Computed values

Task: estimate the optB88-vdW//r2SCAN+rVV10 result for the reaction N-H* + HfCpCl3 → N-Hf(C5H5)Cl2* + HCl (HfCpCl3 = trichloro(cyclopentadienyl)hafnium) on a-Si3N4 slab terminated by NH2 (4.3 nm⁻²) and NH (4.3 nm⁻²) (1.16 nm² periodic slab model) (remark: not checked against measurements; its edge-sharing tetrahedra may be unusually reactive; one patch of a glass that a learned potential made; the adsorbed by-product has given its proton to another atom; the slab has a lower form).
Answer: energy change of reaction from isolated reactants to adsorbed products -0.92 eV and energy cost of desorbing the volatile by-product 0.63 eV

Q: What does PBEsol on HSE06 geometries give for interstitial H (charge +1; 4.0 Å into the orthorhombic Hf0.5Zr0.5O2 from the interface; nearest its centre are H at 0.0 Å, O at 1.0 Å and O at 2.0 Å) in a stack of layer of (100)-oriented o-Hf0.5Zr0.5O2 with an amorphous SiO2 underlayer (remark: atoms' shifts narrowly missed their lab check; one small model of the interface; the alloy is an ordered stand-in)?
A: The change in O 1s binding energy on introducing the defect (initial-state model, single atom, lower in value of 2 kinds of site 2.6 Å from the defect centre) is 0.13 eV, the defect-induced chemical shift of the oxygen 1s binding energy (initial state, one atom, higher-valued of 2 environments at 2.6 Å from the defect centre) is 0.22 eV, the initial-state O 1s binding energy shift due to the defect, for a single atom 2.7 Å from the defect centre is 0.20 eV, the change in Hf 4f binding energy on introducing the defect (initial-state model, single atom, lower in value of 2 kinds of site 2.7 Å from the defect centre) is 0.12 eV, the defect-induced Hf 4f core-level binding energy shift (initial-state approximation, mean of 2 atoms at 2.7 Å from the defect centre, higher-valued of 2 groups there) is 0.20 eV and the initial-state Zr 3d binding energy shift due to the defect, for a single atom 3.0 Å from the defect centre is 0.18 eV.

Task: estimate the ωB97M-V//ωB97X-D3(BJ) result for the dissociation of InO⁻ into In and O⁻ in the gas phase (remark: not checked against measurements).
Answer: E_diss at 0 K 3.98 eV

Q: What does r2SCAN ΔSCF give for an In atom (with a share of the trapped electrons; neighbours O at 2.11, 2.20 and 2.37 Å; nearest metal Zn at 2.81 Å; 2.67 Å from the defect) at an O vacancy holding one H (charge -1; as H on metal; the missing O was bonded to 1 In, 1 Ga and 1 Zn; nearest metals Zn at 1.6 Å, Ga at 2.1 Å, In at 2.7 Å, In at 3.6 Å and In at 3.7 Å) in low-density amorphous InGaZnO4 (5.24 g/cm³) (remark: not checked against measurements; a learned potential made the glass; metals trap two of the electrons, and in HSE06 such forms are almost never as stable as charge +1; includes a lasting rearrangement of the glass; without the cell's charged background, about 0.2 eV higher per unit of positive charge)?
A: The In 3d BE shift vs. mean In BE of the defect-free film is -0.18 eV.

Task: estimate the scalar-relativistic ωB97M-V result for an isolated pair of neutral Br and Hg atoms (lowest electronic state found, head-on collision, by centre-of-mass energy) (remark: not checked against measurements).
Answer: distance of closest approach at 1000 eV 0.705 angstrom and distance of closest approach at 3000 eV 0.515 angstrom

Task: estimate the PBE0-D3(BJ)//ωB97X-D3(BJ) result for the gas-phase dissociative electron attachment e⁻ + [AlI3]2 → AlI3⁻ + AlI3 (remark: not checked against measurements).
Answer: thermochemical reaction threshold ΔE(0 K) -0.61 eV

Task: estimate the r2SCAN+rVV10 result for a free-standing (110) film of 8 cation layers cut from polar orthorhombic (Pca21) HfO2 (polar axis c, with 5 H2O taken up on each face per 36 Å² cell) (remark: not checked against measurements; some molecules are loosely bound and turn easily; sensitive to the arrangement of H; the k-mesh can miss a band edge).
Answer: IP (surface with the higher vacuum level) 5.96 eV, ionisation energy I measured to the lower of the slab's two vacuum levels 5.77 eV, higher-vacuum-level-side electron affinity 0.89 eV, electron affinity Eea of the termination with the lower vacuum energy 0.69 eV and calculated bandgap energy (counting any surface states) 5.1 eV

Q: What does LDA give for wurtzite AlN alloyed with Li and Ta at 16.7% and 16.7% of the cation sites, respectively (zero external stress, random alloy modelled by one Al32Li8Ta8N48 SQS, no domain walls) (remark: the same calculation in r2SCAN+rVV10 missed its lab check; functionals disagree widely)?
A: The substrate-clamped piezoelectric response d33,f along c is 34.65 pm/V.